DFT results

When the (0001) face of LaRh3Ga2 (No. 191) (sites: 2) is calculated with RPA, on RPBE's structures, the RPA adsorption energy of CO is -1.58 eV.